First-principles data

With r2SCAN with HSE06 band edges, we obtain for Li-site Ti in LiNbO3-type LiTaO3 (under the most favorable growth conditions for the defect) a formation energy (EF = Eg/2) of -3.80 eV.
Calculations on S-site P in sulvanite Cu3NbS4 (P-43m) (under the most favorable growth conditions for the defect) with r2SCAN with HSE06 band edges (remark: further charges may be stable) yield a formation energy (EF = Eg/2) of 1.14 eV.
Calculations on an As vacancy defect in InGa2As3 (Cc) (4a site at x = 0.36, y = 0.41, z = 0.11, growth conditions giving the lowest defect formation energy) with r2SCAN+rVV10 with HSE06 band edges yield a formation energy (EF = Eg/2) of 2.09 eV.
Calculations on Cd-site In in ordered Hg0.5Cd0.5Te (P3m1) (under the most favorable growth conditions for the defect) with r2SCAN+rVV10 with HSE06 band edges yield a formation energy (EF = Eg/2) of -0.13 eV.